DFT results

Within spin-polarised G₀W₀@r²SCAN (with r²SCAN+U's spin-orbit coupling added), NiO in Fm-3m (start: r²SCAN) is found to have a QP gap E_g (G0W0/r2SCAN, with spin-orbit interaction) of 3.65 eV, a conduction band edge spin splitting (r2SCAN+G0W0 with SOC) of 0.00 eV and an energy of the lowest unoccupied d level above the conduction band minimum (G0W0 on r2SCAN, with SOC) of 0.23 eV. crednerite CuMnO₂ (start: r²SCAN) was studied in spin-polarised G₀W₀@r²SCAN (with PBEsol+U's spin-orbit coupling added), where its QP gap E_g (G0W0/r2SCAN, with spin-orbit interaction) equals 1.60 eV, its conduction band edge spin splitting (r2SCAN+G0W0 with SOC) equals 0.00 eV and its energy of the lowest unoccupied d level above the conduction band minimum (G0W0 on r2SCAN, with SOC) equals 0.00 eV. Within spin-polarised G₀W₀@r²SCAN (with PBEsol+U's spin-orbit coupling added), VO in Pmmn (start: r²SCAN) is found to have a QP gap E_g (G0W0/r2SCAN, with spin-orbit interaction) of 2.34 eV, a conduction band edge spin splitting (r2SCAN+G0W0 with SOC) of 0.00 eV and an energy of the lowest unoccupied d level above the conduction band minimum (G0W0 on r2SCAN, with SOC) of 0.12 eV. Within spin-polarised G₀W₀@r²SCAN (with r²SCAN+U's spin-orbit coupling added), zinc manganese chromium sulfide (ZnMnCr₄S₈) in #216 (start: r²SCAN) is found to have a QP gap E_g (G0W0/r2SCAN, with spin-orbit interaction) of 1.80 eV, a conduction band edge spin splitting (r2SCAN+G0W0 with SOC) of 0.36 eV and an energy of the lowest unoccupied d level above the conduction band minimum (G0W0 on r2SCAN, with SOC) of 0.00 eV. Within spin-polarised G₀W₀@r²SCAN (with r²SCAN+U's spin-orbit coupling added), ferberite (ferrous tungstate) (start: r²SCAN) is found to have a QP gap E_g (G0W0/r2SCAN, with spin-orbit interaction) of 1.11 eV, a conduction band edge spin splitting (r2SCAN+G0W0 with SOC) of 0.00 eV and an energy of the lowest unoccupied d level above the conduction band minimum (G0W0 on r2SCAN, with SOC) of 0.00 eV. MgMnO3 in R-3 (start: r²SCAN) was studied in spin-polarised G₀W₀@r²SCAN (with PBEsol+U's spin-orbit coupling added), where its QP gap E_g (G0W0/r2SCAN, with spin-orbit interaction) equals 3.69 eV, its conduction band edge spin splitting (r2SCAN+G0W0 with SOC) equals 0.09 eV and its energy of the lowest unoccupied d level above the conduction band minimum (G0W0 on r2SCAN, with SOC) equals 0.00 eV. Within spin-polarised G₀W₀@r²SCAN (with PBEsol+U's spin-orbit coupling added), BaSrFe4O8 in P-31m (start: r²SCAN) is found to have a QP gap E_g (G0W0/r2SCAN, with spin-orbit interaction) of 4.21 eV, a conduction band edge spin splitting (r2SCAN+G0W0 with SOC) of 0.00 eV and an energy of the lowest unoccupied d level above the conduction band minimum (G0W0 on r2SCAN, with SOC) of 0.00 eV. FeSbO4 in Cmmm (start: r²SCAN) was studied in spin-polarised G₀W₀@r²SCAN (with r²SCAN+U's spin-orbit coupling added), where its QP gap E_g (G0W0/r2SCAN, with spin-orbit interaction) equals 3.02 eV, its conduction band edge spin splitting (r2SCAN+G0W0 with SOC) equals 0.00 eV and its energy of the lowest unoccupied d level above the conduction band minimum (G0W0 on r2SCAN, with SOC) equals 0.00 eV. orthorhombic vanadium(III) orthophosphate in #63 (start: r²SCAN) was studied in spin-polarised G₀W₀@r²SCAN (with PBEsol+U's spin-orbit coupling added), where its QP gap E_g (G0W0/r2SCAN, with spin-orbit interaction) equals 2.76 eV, its conduction band edge spin splitting (r2SCAN+G0W0 with SOC) equals 0.00 eV and its energy of the lowest unoccupied d level above the conduction band minimum (G0W0 on r2SCAN, with SOC) equals 0.00 eV. CaFeO2 in P-421m (start: r²SCAN) was studied in spin-polarised G₀W₀@r²SCAN (with r²SCAN+U's spin-orbit coupling added), where its QP gap E_g (G0W0/r2SCAN, with spin-orbit interaction) equals 1.92 eV, its conduction band edge spin splitting (r2SCAN+G0W0 with SOC) equals 0.00 eV and its energy of the lowest unoccupied d level above the conduction band minimum (G0W0 on r2SCAN, with SOC) equals 0.00 eV.